DFT results

1. zinc monoxide (ZnO), C atom occupying an O lattice site (C_O), charge -1, spin 1/2, about C1 symmetry, nucleus: Zn with 1 C at 1.96 Å and 3 O at 1.98 to 2.03 Å, 1.96 Å from the atom with the most spin: DD-PBE0 on HSE06 geometries zinc-67 nuclear quadrupole coupling constant (NQCC) -16.4 MHz, spin-up minus spin-down electron count in the atom's Voronoi cell 0.066 electrons